Relaxed structures from a DFT study of CH3NCCH2 adsorbed on Al-terminated Ni2Al3(10-11)

They can include metastable forms and reference structures, such as a clean host or a free molecule. Learned potentials proposed many of the starting structures, and made any amorphous part.

A slab (Al60C3H5NNi30), relaxed in rev-vdW-DF2 with the first 50 atoms held:
99
Lattice="11.7163 0 0 -5.5533 10.3166 0 0 0 25" pbc="T T F"
Al 5.361 1.13 6
Al 1.908 3.193 6
Al -1.546 5.256 6
Al 6.716 7.32 6
Al 3.262 9.383 6
Al 2.685 0.572 6.107
Al 8.154 1.882 6.054
Al -0.769 2.635 6.107
Al 4.7 3.946 6.054
Al 7.493 4.698 6.107
Al 1.246 6.009 6.054
Al 4.039 6.762 6.107
Al -2.208 8.072 6.054
Al 0.585 8.825 6.107
Al 6.055 10.136 6.054
Ni 9.837 0.777 7.418
Ni 6.383 2.841 7.418
Ni 2.929 4.904 7.418
Ni -0.524 6.967 7.418
Ni -3.978 9.031 7.418
Ni 7.162 0.221 7.528
Ni 3.708 2.284 7.528
Ni 0.254 4.348 7.528
Ni -3.2 6.411 7.528
Ni 5.063 8.474 7.528
Al 2.598 0.427 8.839
Al -0.856 2.49 8.839
Al 7.407 4.553 8.839
Al 3.953 6.617 8.839
Al 0.499 8.68 8.839
Al 5.391 1.179 8.892
Al 8.184 1.932 8.946
Al 1.937 3.243 8.892
Al 4.73 3.995 8.946
Al -1.517 5.306 8.892
Al 1.276 6.059 8.946
Al 6.746 7.369 8.892
Al -2.178 8.122 8.946
Al 3.292 9.433 8.892
Al 6.085 10.185 8.946
Ni 7.074 0.074 10.257
Ni 3.62 2.138 10.257
Ni 0.166 4.201 10.257
Ni -3.287 6.264 10.257
Ni 4.975 8.328 10.257
Ni 0.945 1.582 10.366
Ni 9.207 3.645 10.366
Ni 5.753 5.708 10.366
Ni 2.299 7.771 10.366
Ni -1.155 9.835 10.366
Al 8.108 1.802 11.648
Al -2.251 7.985 11.635
Al 6.003 10.036 11.623
Al 2.613 0.44 11.694
Al -0.833 2.528 11.726
Al 4.638 3.867 11.653
Al 7.418 4.572 11.718
Al 1.179 5.912 11.687
Al 3.964 6.617 11.717
Al 0.501 8.703 11.687
Al 5.419 1.227 11.764
Al 1.959 3.284 11.768
Al -1.493 5.355 11.779
Al 6.77 7.4 11.767
Al 3.312 9.465 11.758
Ni 0.828 1.376 13.14
Ni 2.21 7.626 13.141
Ni 9.864 0.809 13.245
Ni 9.136 3.461 13.24
Ni 5.653 5.516 13.212
Ni -0.456 7.079 13.224
Ni -3.91 9.084 13.25
Ni -1.273 9.688 13.171
Ni 6.421 2.934 13.278
Ni 2.921 4.982 13.316
Al 7.971 1.597 14.417
Al 4.511 3.704 14.446
Al -2.317 7.809 14.416
Al 0.612 8.921 14.429
Al 5.902 9.823 14.387
Al 2.683 0.632 14.454
Al 5.307 1.138 14.467
Al -0.806 2.493 14.486
Al 1.836 3.172 14.471
Al 7.559 4.744 14.49
Al -1.491 5.256 14.503
Al 4.086 6.825 14.472
Al 6.744 7.276 14.475
Al 3.246 9.346 14.479
Al 1.221 6.025 14.61
N 0.297 3.344 15.86
C -0.102 4.727 15.876
C 0.641 5.657 16.655
H 0.174 6.62 16.885
H 0.726 1.632 17.012
C 0.555 2.707 17.173
H 1.399 5.331 17.374
H 1.447 3.12 17.666
H -0.317 2.842 17.835

A slab (Al60C3H5NNi30), relaxed in rev-vdW-DF2 with the first 50 atoms held:
99
Lattice="11.7163 0 0 -5.5533 10.3166 0 0 0 25" pbc="T T F"
Al 5.361 1.13 6
Al 1.908 3.193 6
Al -1.546 5.256 6
Al 6.716 7.32 6
Al 3.262 9.383 6
Al 2.685 0.572 6.107
Al 8.154 1.882 6.054
Al -0.769 2.635 6.107
Al 4.7 3.946 6.054
Al 7.493 4.698 6.107
Al 1.246 6.009 6.054
Al 4.039 6.762 6.107
Al -2.208 8.072 6.054
Al 0.585 8.825 6.107
Al 6.055 10.136 6.054
Ni 9.837 0.777 7.418
Ni 6.383 2.841 7.418
Ni 2.929 4.904 7.418
Ni -0.524 6.967 7.418
Ni -3.978 9.031 7.418
Ni 7.162 0.221 7.528
Ni 3.708 2.284 7.528
Ni 0.254 4.348 7.528
Ni -3.2 6.411 7.528
Ni 5.063 8.474 7.528
Al 2.598 0.427 8.839
Al -0.856 2.49 8.839
Al 7.407 4.553 8.839
Al 3.953 6.617 8.839
Al 0.499 8.68 8.839
Al 5.391 1.179 8.892
Al 8.184 1.932 8.946
Al 1.937 3.243 8.892
Al 4.73 3.995 8.946
Al -1.517 5.306 8.892
Al 1.276 6.059 8.946
Al 6.746 7.369 8.892
Al -2.178 8.122 8.946
Al 3.292 9.433 8.892
Al 6.085 10.185 8.946
Ni 7.074 0.074 10.257
Ni 3.62 2.138 10.257
Ni 0.166 4.201 10.257
Ni -3.287 6.264 10.257
Ni 4.975 8.328 10.257
Ni 0.945 1.582 10.366
Ni 9.207 3.645 10.366
Ni 5.753 5.708 10.366
Ni 2.299 7.771 10.366
Ni -1.155 9.835 10.366
Al 8.1 1.794 11.641
Al 4.646 3.879 11.642
Al 6.024 10.055 11.643
Al 2.607 0.437 11.713
Al -0.833 2.52 11.717
Al 7.423 4.591 11.721
Al -1.479 5.364 11.694
Al 1.184 5.915 11.696
Al 3.959 6.633 11.715
Al -2.265 7.971 11.701
Al 0.519 8.714 11.729
Al 5.402 1.232 11.754
Al 1.972 3.284 11.776
Al 6.765 7.419 11.78
Al 3.335 9.472 11.754
Ni 0.824 1.408 13.215
Ni 9.088 3.453 13.162
Ni 5.652 5.518 13.217
Ni -0.478 7.049 13.165
Ni 2.2 7.612 13.193
Ni -1.252 9.662 13.187
Ni 9.905 0.857 13.259
Ni 6.418 2.93 13.255
Ni 2.939 5.036 13.334
Ni -3.858 9.093 13.34
Al -1.563 5.276 14.321
Al 2.75 0.726 14.432
Al 5.379 1.103 14.434
Al 8.004 1.629 14.425
Al 4.478 3.637 14.395
Al 4.143 6.891 14.444
Al 3.242 9.391 14.439
Al 5.899 9.797 14.396
Al -0.787 2.697 14.488
Al 1.769 3.287 14.468
Al 7.533 4.696 14.497
Al 6.862 7.24 14.475
Al 0.611 8.858 14.565
Al 1.143 5.994 14.694
Al -2.163 7.941 14.742
C -0.018 7.852 16.224
N 0.605 6.682 16.44
C -1.303 8.202 16.748
H -1.499 9.277 16.854
H -0.847 5.344 17.263
C 0.133 5.798 17.509
H -1.771 7.598 17.535
H 0.855 4.982 17.649
H 0.028 6.354 18.454

A slab (Al60C3H5NNi30), relaxed in rev-vdW-DF2 with the first 50 atoms held:
99
Lattice="11.7163 0 0 -5.5533 10.3166 0 0 0 25" pbc="T T F"
Al 5.361 1.13 6
Al 1.908 3.193 6
Al -1.546 5.256 6
Al 6.716 7.32 6
Al 3.262 9.383 6
Al 2.685 0.572 6.107
Al 8.154 1.882 6.054
Al -0.769 2.635 6.107
Al 4.7 3.946 6.054
Al 7.493 4.698 6.107
Al 1.246 6.009 6.054
Al 4.039 6.762 6.107
Al -2.208 8.072 6.054
Al 0.585 8.825 6.107
Al 6.055 10.136 6.054
Ni 9.837 0.777 7.418
Ni 6.383 2.841 7.418
Ni 2.929 4.904 7.418
Ni -0.524 6.967 7.418
Ni -3.978 9.031 7.418
Ni 7.162 0.221 7.528
Ni 3.708 2.284 7.528
Ni 0.254 4.348 7.528
Ni -3.2 6.411 7.528
Ni 5.063 8.474 7.528
Al 2.598 0.427 8.839
Al -0.856 2.49 8.839
Al 7.407 4.553 8.839
Al 3.953 6.617 8.839
Al 0.499 8.68 8.839
Al 5.391 1.179 8.892
Al 8.184 1.932 8.946
Al 1.937 3.243 8.892
Al 4.73 3.995 8.946
Al -1.517 5.306 8.892
Al 1.276 6.059 8.946
Al 6.746 7.369 8.892
Al -2.178 8.122 8.946
Al 3.292 9.433 8.892
Al 6.085 10.185 8.946
Ni 7.074 0.074 10.257
Ni 3.62 2.138 10.257
Ni 0.166 4.201 10.257
Ni -3.287 6.264 10.257
Ni 4.975 8.328 10.257
Ni 0.945 1.582 10.366
Ni 9.207 3.645 10.366
Ni 5.753 5.708 10.366
Ni 2.299 7.771 10.366
Ni -1.155 9.835 10.366
Al 1.2 5.932 11.642
Al -2.262 7.978 11.628
Al 6 10.046 11.63
Al 2.6 0.439 11.687
Al 8.103 1.791 11.654
Al -0.838 2.516 11.692
Al 4.657 3.854 11.651
Al 7.407 4.562 11.725
Al 3.97 6.648 11.729
Al 0.517 8.712 11.731
Al 5.418 1.216 11.78
Al 1.966 3.287 11.764
Al -1.493 5.341 11.76
Al 6.767 7.404 11.756
Al 3.307 9.481 11.78
Ni 0.855 1.418 13.141
Ni 9.918 0.868 13.201
Ni 9.111 3.478 13.177
Ni 5.638 5.527 13.202
Ni -0.498 7.015 13.245
Ni 2.188 7.617 13.235
Ni -3.961 9.099 13.239
Ni -1.292 9.643 13.157
Ni 6.444 2.869 13.329
Ni 2.983 4.978 13.262
Al 2.689 0.595 14.434
Al 4.564 3.703 14.449
Al 1.082 5.72 14.414
Al -2.396 7.797 14.396
Al 5.933 9.953 14.431
Al 5.279 1.112 14.526
Al 8.11 1.682 14.464
Al -0.714 2.684 14.451
Al 1.925 3.15 14.473
Al 7.519 4.757 14.487
Al -1.567 5.226 14.475
Al 4.034 6.774 14.525
Al 6.655 7.327 14.457
Al 0.516 8.753 14.496
Al 3.358 9.349 14.502
N 7.947 0.207 15.827
C 1.002 10.122 15.871
C 5.642 0.519 16.666
H 4.664 0.082 16.878
H 9.662 0.636 16.974
C 8.592 0.439 17.142
H 5.954 1.316 17.348
H 8.163 1.303 17.672
H 2.935 9.86 17.777

A slab (Al60C3H5NNi30), relaxed in rev-vdW-DF2 with the first 50 atoms held:
99
Lattice="11.7163 0 0 -5.5533 10.3166 0 0 0 25" pbc="T T F"
Al 5.361 1.13 6
Al 1.908 3.193 6
Al -1.546 5.256 6
Al 6.716 7.32 6
Al 3.262 9.383 6
Al 2.685 0.572 6.107
Al 8.154 1.882 6.054
Al -0.769 2.635 6.107
Al 4.7 3.946 6.054
Al 7.493 4.698 6.107
Al 1.246 6.009 6.054
Al 4.039 6.762 6.107
Al -2.208 8.072 6.054
Al 0.585 8.825 6.107
Al 6.055 10.136 6.054
Ni 9.837 0.777 7.418
Ni 6.383 2.841 7.418
Ni 2.929 4.904 7.418
Ni -0.524 6.967 7.418
Ni -3.978 9.031 7.418
Ni 7.162 0.221 7.528
Ni 3.708 2.284 7.528
Ni 0.254 4.348 7.528
Ni -3.2 6.411 7.528
Ni 5.063 8.474 7.528
Al 2.598 0.427 8.839
Al -0.856 2.49 8.839
Al 7.407 4.553 8.839
Al 3.953 6.617 8.839
Al 0.499 8.68 8.839
Al 5.391 1.179 8.892
Al 8.184 1.932 8.946
Al 1.937 3.243 8.892
Al 4.73 3.995 8.946
Al -1.517 5.306 8.892
Al 1.276 6.059 8.946
Al 6.746 7.369 8.892
Al -2.178 8.122 8.946
Al 3.292 9.433 8.892
Al 6.085 10.185 8.946
Ni 7.074 0.074 10.257
Ni 3.62 2.138 10.257
Ni 0.166 4.201 10.257
Ni -3.287 6.264 10.257
Ni 4.975 8.328 10.257
Ni 0.945 1.582 10.366
Ni 9.207 3.645 10.366
Ni 5.753 5.708 10.366
Ni 2.299 7.771 10.366
Ni -1.155 9.835 10.366
Al 4.646 3.869 11.639
Al -2.251 7.986 11.63
Al 5.996 10.057 11.637
Al 2.605 0.45 11.694
Al 8.111 1.792 11.651
Al -0.84 2.523 11.742
Al 1.975 3.278 11.748
Al 7.415 4.567 11.706
Al 1.187 5.9 11.691
Al 3.981 6.644 11.734
Al 0.485 8.67 11.663
Al 5.418 1.221 11.773
Al -1.501 5.354 11.766
Al 6.785 7.407 11.763
Al 3.307 9.465 11.819
Ni 2.213 7.624 13.109
Ni 0.819 1.395 13.201
Ni 9.102 3.463 13.202
Ni 2.936 4.996 13.247
Ni 5.653 5.51 13.219
Ni -3.896 9.118 13.23
Ni -1.286 9.663 13.176
Ni 9.864 0.835 13.306
Ni 6.426 2.939 13.273
Ni -0.436 7.028 13.289
Al 0.632 8.941 14.339
Al 2.718 0.689 14.436
Al 7.969 1.607 14.422
Al 1.779 3.259 14.419
Al 4.479 3.666 14.391
Al 7.593 4.815 14.448
Al -2.378 7.731 14.374
Al 5.896 9.816 14.376
Al 5.33 1.129 14.479
Al -0.791 2.598 14.539
Al -1.404 5.172 14.452
Al 4.06 6.71 14.545
Al 6.681 7.326 14.458
Al 1.248 5.959 14.695
Al 3.227 9.351 14.683
C 3.051 7.285 16.222
N 1.862 6.68 16.388
C 3.382 8.564 16.763
H 4.448 8.764 16.915
H 0.496 8.159 17.125
C 0.928 7.175 17.401
H 0.099 6.461 17.509
H 2.731 9.045 17.502
H 1.43 7.293 18.374

A slab (Al60C3H5NNi30), relaxed in rev-vdW-DF2 with the first 50 atoms held:
99
Lattice="11.7163 0 0 -5.5533 10.3166 0 0 0 25" pbc="T T F"
Al 5.361 1.13 6
Al 1.908 3.193 6
Al -1.546 5.256 6
Al 6.716 7.32 6
Al 3.262 9.383 6
Al 2.685 0.572 6.107
Al 8.154 1.882 6.054
Al -0.769 2.635 6.107
Al 4.7 3.946 6.054
Al 7.493 4.698 6.107
Al 1.246 6.009 6.054
Al 4.039 6.762 6.107
Al -2.208 8.072 6.054
Al 0.585 8.825 6.107
Al 6.055 10.136 6.054
Ni 9.837 0.777 7.418
Ni 6.383 2.841 7.418
Ni 2.929 4.904 7.418
Ni -0.524 6.967 7.418
Ni -3.978 9.031 7.418
Ni 7.162 0.221 7.528
Ni 3.708 2.284 7.528
Ni 0.254 4.348 7.528
Ni -3.2 6.411 7.528
Ni 5.063 8.474 7.528
Al 2.598 0.427 8.839
Al -0.856 2.49 8.839
Al 7.407 4.553 8.839
Al 3.953 6.617 8.839
Al 0.499 8.68 8.839
Al 5.391 1.179 8.892
Al 8.184 1.932 8.946
Al 1.937 3.243 8.892
Al 4.73 3.995 8.946
Al -1.517 5.306 8.892
Al 1.276 6.059 8.946
Al 6.746 7.369 8.892
Al -2.178 8.122 8.946
Al 3.292 9.433 8.892
Al 6.085 10.185 8.946
Ni 7.074 0.074 10.257
Ni 3.62 2.138 10.257
Ni 0.166 4.201 10.257
Ni -3.287 6.264 10.257
Ni 4.975 8.328 10.257
Ni 0.945 1.582 10.366
Ni 9.207 3.645 10.366
Ni 5.753 5.708 10.366
Ni 2.299 7.771 10.366
Ni -1.155 9.835 10.366
Al 8.104 1.8 11.632
Al 4.665 3.857 11.636
Al 6.009 10.046 11.642
Al 2.603 0.434 11.693
Al -0.843 2.539 11.732
Al 7.44 4.595 11.748
Al -1.473 5.38 11.686
Al 1.199 5.922 11.654
Al 3.977 6.645 11.718
Al -2.276 7.986 11.694
Al 0.507 8.693 11.711
Al 5.413 1.205 11.777
Al 1.971 3.284 11.75
Al 6.775 7.412 11.783
Al 3.316 9.474 11.755
Ni 0.832 1.43 13.141
Ni 9.895 0.832 13.248
Ni 9.068 3.437 13.238
Ni 2.966 4.987 13.241
Ni 5.667 5.51 13.214
Ni 2.215 7.6 13.181
Ni -1.256 9.67 13.197
Ni 6.411 2.887 13.26
Ni -0.5 7.07 13.303
Ni -3.899 9.108 13.262
Al -1.424 5.162 14.304
Al 2.696 0.688 14.431
Al 7.965 1.518 14.387
Al 1.783 3.241 14.44
Al 4.489 3.655 14.402
Al 5.978 9.938 14.436
Al 5.322 1.109 14.497
Al -0.788 2.597 14.53
Al 1.145 5.845 14.465
Al 4.062 6.745 14.499
Al 6.643 7.355 14.498
Al 0.672 8.929 14.462
Al 3.345 9.31 14.458
Al 7.427 4.588 14.563
Al -2.253 7.988 14.645
C 7.822 6.738 16.049
N 7.875 5.404 16.231
C -2.988 7.669 16.645
H -3.371 8.69 16.776
H -1.967 4.963 17.181
C 8.661 4.826 17.324
H 8.464 3.747 17.38
H -2.293 7.355 17.433
H 8.38 5.293 18.281
